DFT results

Li4ScZn12Al12 (space group I-43m) by r2SCAN => width of the hyperbolic range of photon energy 0.00 eV, chroma C* 1, lightness L* 89, redness a* -1, yellowness b* 0.0, least plasma energy over polarisations 3.86 eV
In7Ge2P7 (space group R3m) by r2SCAN+rVV10 => volume 25.2 Å³ per atom
Ba2YCu (space group Cmcm), start: r²SCAN by G₀W₀@r2SCAN => lifetime of electrons at 2 eV by G0W0 2.0 fs, inelastic mean free path of electrons at 2 eV by G0W0 0.4 nm, lifetime of holes at 2 eV by G0W0 1.9 fs, inelastic mean free path of holes at 2 eV by G0W0 0.5 nm, inelastic mean free path of electrons at 5 eV by G0W0 0.2 nm
(100)-oriented CsTl3Sn4S6 surface (space group P2_1) by r2SCAN => ionization potential 4.50 eV
(100)-oriented CoNi3Si8 surface (space group Pm-3m), treated as non-magnetic by r2SCAN => surface energy 1.95 J/m²
NiAs-type TiSe (space group P63/mmc) by r2SCAN+D4 => net magnetic moment 0.00 μB per atom
CuPd4O5 (space group Cccm), temperature: 300 by Boltzmann equation in r2SCAN+U (remark: without scattering by electrons or spins; metallic, and in good metals electrons carry most of the heat; the lattice part leaves out scattering by electrons, so may be too high) => mean lattice thermal conductivity in r2SCAN+U at 300 K 54.3 W/(m K), lattice thermal conductivity in its worst direction at 300 K by the Boltzmann equation in r2SCAN+U 42.99 W/(m K), ratio of the best direction's lattice thermal conductivity to the worst's at 300 K by the Boltzmann equation in r2SCAN+U 1.41
BaLaLuTiO6 (space group Pc) by HSE06 => computed band gap 4.63 eV
InSbSi2Se6 (space group P-31c) by r2SCAN+rVV10 => computed band gap 0.87 eV
KNaPtO2 (space group Pmmn) by HSE06 => computed least direct gap 3.06 eV
MnCu3 (space group P6_3/mmc) by r2SCAN => shear modulus 50 GPa, Young's modulus 134 GPa
BaMg2Sb2 (space group P-3m1), temperature: 300, bands: hse06, carriers: electrons, doping: 19 by AMSET (r2SCAN's bands fitted to HSE06's, with spin-orbit coupling) => Seebeck coefficient with 10¹⁹ electrons per cm³ at 300 K by AMSET -311 μV/K, peak power factor with electrons at 300 K by AMSET 40.6 μW/(cm K²), peak power factor with electrons at 300 K by AMSET along the best axis 56.0 μW/(cm K²), ratio of the best axis's peak power factor with electrons at 300 K by AMSET to the worst axis's at that doping 5.8, peak figure of merit with electrons at 300 K for an assumed lattice 0.71
NaLiBeF4 (space group Pnma) by r2SCAN => bulk modulus 48 GPa
AgMgF5 (space group C2/c), wavelength: 193 by HSE06 => refractive index at 193 nm on HSE06's bands 2.10, birefringence at 193 nm on HSE06's bands 1.139
Mg5Ge2N6 (space group Pmma) by HSE06 => net magnetic moment 0.00 μB per atom
AlCrO2(OH)2 (space group Pm), temperature: 300, grain: 20 by r2SCAN+U => share of the heat-carrying phonons' scattering that is by four-phonon collisions at 300 K by the Boltzmann equation in r2SCAN+U 3.2 %, free path beyond which half of the heat is carried at 300 K by the Boltzmann equation in r2SCAN+U 43.5 nm
trigonal trimagnesium diarsenide by HSE06 => computed band gap 1.53 eV [expt.: Mg3As2 (cubic, Ia-3): band gap 2.6 eV]
CsLiSi2Te3 (space group R3c) by r2SCAN, of the electrons alone, at long wavelengths => birefringence 0.478, refractive index 2.511
CuRhTe2 (space group P-3m1) by r2SCAN => shear modulus 32 GPa, Young's modulus 85 GPa
La3Au3BiSb3 (space group R3c), temperature: 300 by r2SCAN => lattice thermal conductivity in its best direction at 300 K by the Boltzmann equation in r2SCAN 1.53 W/(m K), mean lattice thermal conductivity with one isotope of each element at 300 K by the Boltzmann equation in r2SCAN 1.45 W/(m K), share of the heat-carrying phonons' scattering that is by four-phonon collisions at 300 K by the Boltzmann equation in r2SCAN 5.2 %, free path beyond which half of the heat is carried at 300 K by the Boltzmann equation in r2SCAN 60.1 nm, lattice thermal conductivity along a at 300 K by the Boltzmann equation in r2SCAN 1.40 W/(m K), lattice thermal conductivity along b at 300 K by the Boltzmann equation in r2SCAN 1.40 W/(m K)
Fr2Mg2(SO4)3 (space group P213), (110) surface by r2SCAN (remark: perhaps lowered by a distortion) => surface energy 0.65 J/m²
(001)-oriented MnNiSn surface (space group Cmcm) by r2SCAN => surface energy 1.12 J/m²
NaFeAlH6 (space group P42/mmc), (114) surface, no spin by r2SCAN+rVV10 => surface energy 0.46 J/m²
SnSb4 (space group R-3m) by r2SCAN+rVV10 => net magnetic moment 0.00 μB per atom
HgPoS2 (space group R-3m) by optB86b-vdW => net magnetic moment 0.00 μB per atom
AgMg2InSe4 (space group Cm) by r2SCAN+rVV10 => bulk modulus 47 GPa
HfCuSn (space group P6_3mc) by r2SCAN => volume 18.4 Å³ per atom
Nd2PdPtO5 (space group P2/m) by r2SCAN (remark: 4f levels left out) => computed band gap 1.61 eV
TaNbPo4Te2 (space group Amm2) by r2SCAN+rVV10 => density 9.89 g/cm³, energy above competing phases 45 meV/atom, cohesive energy 3.97 eV/atom, states at Fermi level 0.35 per eV per atom
(11-6)-oriented Hf2Nb9Tc surface (space group C2/m) by r2SCAN => work function 4.54 eV
Y4O5S (space group P-3m1) by HSE06 => computed least direct gap 4.50 eV, density 5.24 g/cm³, energy above competing phases 45 meV/atom
chromium orthoborate (space group R-3c), temperature: 300 by r2SCAN (remark: without scattering by spins) => lattice thermal conductivity in its best direction at 300 K by the Boltzmann equation in r2SCAN 50.73 W/(m K), mean lattice thermal conductivity with one isotope of each element at 300 K by the Boltzmann equation in r2SCAN 50.08 W/(m K), lattice thermal conductivity along a at 300 K by the Boltzmann equation in r2SCAN 50.73 W/(m K), lattice thermal conductivity along b at 300 K by the Boltzmann equation in r2SCAN 50.73 W/(m K), lattice thermal conductivity along c at 300 K by the Boltzmann equation in r2SCAN 45.48 W/(m K)